Formula & Symmetry & Functional & net magnetization [μB per atom] \\
\hline
Zr$_{3}$Ti$_{2}$Pt$_{3}$ & P6$_{3}$/mcm, no. 193 & r2SCAN meta-GGA & 0.00 \\
MgGa$_{2}$As$_{2}$Te$_{2}$S$_{2}$ & R$\bar{3}$m, no. 166 & r2SCAN+rVV10 & 0.00 \\
NbPtGa & F-43m & HSE06 hybrid DFT & 0.00 \\
In$_{2}$Ta$_{4}$O$_{11}$ & R$\bar{3}$c, no. 167 & r2SCAN meta-GGA & 0.00 \\